First-principles data

Compound, Symmetry, Case, Functional, Remark, Result
Sn3Te2S2, "P-1, triclinic", "antimony substitutional on tellurium (SbTe), 1 in 10", hybrid DFT (HSE06), -, N(E) within ~0.4 eV of EF 0.297 states/eV per atom
Ni6Zn2Ge, "P-62m, hexagonal", "(10-10) surface, 11.7 Å film", DFT (r2SCAN), -, surface energy per unit area 1.93 J/m2
Sr2Ca2Au, C2/m, "Y substituting for Sr, 1 in 12", PET-MAD-S 1.6 (machine-learned potential), "doubtful: the cells may differ in a second way, such as a distortion that only some of them made, so their differences needn't come from the stated change", ΔE_sub 0.39 eV
strontium zirconate (SrZrO3), "C2/c, monoclinic", "(010) surface, 10.0 Å film", hybrid DFT (HSE06), -, ionization potential (IP) 5.47 eV
Co2WSi3, P-4m2, "neutral Co-on-Si antisite (site 2 of 3), 24-atom cell", WC, "doubtful: the moment doesn't fit the electron count, so bands are partly filled on this k-mesh", net magnetic moment of the simulation cell (spin only) 2.341 μ_B; maximum local spin moment 1.592 μ_B
chalcopyrite BeSiP2, -, -, r2SCAN+D4, -, enthalpy of formation -0.47 eV atom⁻¹
Sr3CuPtO6, C2/c, "In substituting for Pt, 1 in 4", DFT (PBEsol), not the ground state, net magnetic moment of the simulation cell (spin only) 3 μ_B; maximum local spin moment 0.459 μ_B
MnFe3Ni2, P4mm, "Pt substituting for Ni (next to 6 Fe, 4 Mn and 4 Ni), 25% Pt", PBEsol+DMFT, -, largest screened d-shell local moment in the paramagnetic phase 3.303 μ_B; largest unscreened (instantaneous) d-shell local moment 3.526 μ_B
BaAg4Sb2, "P4_2/mnm, tetragonal", -, hybrid DFT (HSE06), doubtful: it includes the strain energy of another functional's geometry, enthalpy of formation -0.40 eV atom⁻¹
Ca3AuIn3Ge2, "P-62m, hexagonal", -, DFT (PBEsol), -, second-order elastic constant C33 116.5 GPa; second-order elastic constant C44 45.72 GPa; Poisson's ratio (Hill) 0.222; longitudinal sound speed in the polycrystalline material 4.194 km/s; polycrystalline transverse sound velocity 2.506 km/s; elastic Debye temperature θD 290.6 K
MgCdZnTe3, "Imm2, orthorhombic", "(010) surface, 4.5 Å film", hybrid DFT (HSE06), -, computed smallest direct gap 2.998 eV
Ba2MgF6, -, "thin film exposing the (100) face, about 8 Å thick (on the ordered crystal's own axes), with Cl for the outermost F", HISS, -, ionization potential (IP) 8.64 eV
In4Se5S3, Cm, -, DFT (LDA), doubtful: it includes the strain energy of another functional's geometry, enthalpy of formation -0.37 eV atom⁻¹
SnSi2N4, "Cc, monoclinic", "neutral lithium interstitial (Li(i)), 28-atom cell, from the pure elements", DFT (LDA), doubtful: it includes the strain energy of another functional's geometry, ΔEf 1.28 eV
Pb3S2Se, "P4/mmm, tetragonal", "antimony substitutional on lead (SbPb) (next to 5 S and 1 Se), 1 in 12", hybrid DFT (HSE06), doubtful: it includes the strain energy of another functional's geometry, ΔE_sub 1.37 eV
PdAg2GaF6, "P-1, triclinic", -, hybrid DFT (HSE06), -, N(E) within ~0.2 eV of EF 0.367 states/eV per atom
BaHAt, "P4/nmm, tetragonal", -, PET-MAD-S 1.6 (machine-learned potential), -, compression modulus 20 GPa
Bi4Y3InO12, "P1, triclinic", -, hybrid DFT (HSE06), doubtful: it includes the strain energy of another functional's geometry, energy relative to the composition-weighted average of BiInO3 and BiYO3 in their Pna21 forms 3.462 meV per atom
InNbO3, -, "neutral niobium-site vacancy (VNb) in a sheet, 30-atom cell, from the pure elements", hybrid DFT (HSE06), doubtful: it includes the strain energy of another functional's geometry, ΔEf 7.54 eV
Mg2Pd3Sn2, "R3m, rhombohedral", "(11-20) surface, 6.7 Å film", hybrid DFT (HSE06), -, computed energy gap 0.00 eV
IrZn2Ge, "P6_3/mmc, hexagonal", "(0001) surface, 8.2 Å film", WC, -, N(E) within ~0.2 eV of EF 0.245 states/eV per atom
Sc5PS4, "Immm, orthorhombic", -, DFT (r2SCAN), -, enthalpy of formation -2.09 eV atom⁻¹
HfZr2, "P-62m, hexagonal", "tantalum substitutional on zirconium (TaZr) (next to 6 Hf and 6 Zr), 1 in 24", hybrid DFT (HSE06), -, N(E) within ~0.4 eV of EF 0.721 states/eV per atom
MgPt2Ga, "I4/mmm, tetragonal", "cadmium substitutional on magnesium (CdMg), 1 in 8", HSEsol, -, N(E) within ~0.4 eV of EF 0.192 states/eV per atom
Si5C3, "P3m1, trigonal", "neutral lithium interstitial (Li(i)), 32-atom cell, Si-rich", hybrid DFT (HSE06), doubtful: it includes the strain energy of another functional's geometry, ΔEf 0.57 eV
LiCd2GaSe2S2, "Fmm2, orthorhombic", -, hybrid DFT (HSE06), doubtful: it includes the strain energy of another functional's geometry, energy relative to the composition-weighted average of LiCd2GaS4 and LiCd2GaSe4 in their I-42m forms 6.068 meV per atom
YScPd4Sn2, "R-3m, rhombohedral", -, r2SCAN+SOC, doubtful: it includes the strain energy of another functional's geometry, enthalpy of formation -0.90 eV atom⁻¹
Fe4Pd5, I4/mmm, "(100) surface, 8.0 Å film", hybrid DFT (HSE06), -, computed energy gap 0.00 eV
TaPd, P4/mmm, -, DFT (PBEsol), -, atomic volume 15.8 Å³ per atom
PtSSe, -, sheet, hybrid DFT (HSE06), -, computed max. energy gap near EF 2.342 eV; computed highest occupied to lowest unoccupied eigenvalue gap 2.342 eV
Y2IrPd3Ga4, "P-4m2, tetragonal", "zinc substitutional on gallium (ZnGa) (site 2 of 3), 1 in 12", r2SCAN+SOC, doubtful: it includes the strain energy of another functional's geometry, ΔE_sub 0.35 eV
ordered CdS0.25Se0.5Te0.25, "Amm2, orthorhombic", -, r2SCANh, -, computed max. energy gap near EF 1.135 eV; computed highest occupied to lowest unoccupied eigenvalue gap 1.135 eV